Computed values

According to MACE-MPA-0 (machine-learned potential), Ge1 S2 (#227) has a ΔH_f of -0.19 eV atom⁻¹. When Ge1 S2 (phase not stated) is measured, the formation enthalpy is -125.4 kJ/mol (298 K). At the DFT (r2SCAN) level, C3 Si1 Sn4 (#187) (remark: doubtful: it includes the strain energy of another functional's geometry) shows a ΔH_f of 1.44 eV atom⁻¹. According to OFR2, NbPd2Au (R-3m) has a ΔH_f of -0.19 eV atom⁻¹. According to DFT (r2SCAN), TaNiGe (Imm2) has a ΔH_f of -0.38 eV atom⁻¹. At the hybrid DFT (HSE06) level, Ba1 O6 Te1 W1 (#143) shows a ΔH_f of -2.08 eV atom⁻¹. According to PET-MAD-S 1.6 (machine-learned potential), C2 Ge2 Pb1 Si3 (#115) has a ΔH_f of 0.12 eV atom⁻¹. At the hybrid DFT (HSE06) level, C3 N1 Nb6 (#146) (remark: doubtful: it includes the strain energy of another functional's geometry) shows a ΔH_f of -0.82 eV atom⁻¹. According to hybrid DFT (HSE06), As4 Si1 Sn1 Zn2 (#121) (remark: doubtful: it includes the strain energy of another functional's geometry) has a ΔH_f of -0.26 eV atom⁻¹. At the r²SCAN+D3(BJ) level, S3 Se3 Ti1 Zr2 (#146) shows a ΔH_f of -1.61 eV atom⁻¹. At the PET-OMAD-S (machine-learned potential) level, Pd1 Pt1 Ti10 (#12) shows a ΔH_f of -0.29 eV atom⁻¹. At the rev-vdW-DF2 level, ScGe3BiTe6 (R3m) shows a ΔH_f of -0.35 eV atom⁻¹. According to DFT (PBEsol), Zr4Ti2VBi (Amm2) has a ΔH_f of -0.01 eV atom⁻¹.